According to r2SCAN, cubic Ag3Cd (Pm-3m) has an elastic constant C44 of 43.75 GPa, a Poisson's ratio (Hill average) of 0.367, a longitudinal speed of sound in a polycrystal of 3.638 km/s, a transverse speed of sound in a polycrystal of 1.668 km/s and an elastic Debye temperature of 213.5 K.
According to HSE06+D3(BJ), tetragonal Nb2Se (P4/nmm) (+1% equibiaxial strain in (001)) has a density of states within about 0.2 eV of the Fermi level of 0.426 states/eV per atom, an energy relative to the unstrained cell of 4.046 meV/atom and a mean in-plane stress, positive in tension of 3.987 GPa.
At the PET-OMAD-S (machine-learned potential) level, orthorhombic La2Pt8P (Amm2) shows a formation energy of -0.87 eV/atom.
According to PBEsol, hexagonal LiBeP (P63/mmc) has a hole mass (harmonic mean over directions) of 0.464 m_e.
According to PBEsol, hexagonal LiZrPd2 (P63/mmc) has a formation energy of -0.57 eV/atom.
According to PBEsol, tetragonal Nb3Zn2 (I4/mmm) (lattice parameters set to Nb3Au2 values) has a density of states within about 0.2 eV of the Fermi level of 0.829 states/eV per atom.
At the GAM level, tetragonal Rh8Li3ZnGe4 (I4/mmm) shows a volume of 13.4 Å³/atom.
According to rVV10, rhombohedral FeBr3 (R-3) (remark: not the ground state) has a volume of 27.5 Å³/atom.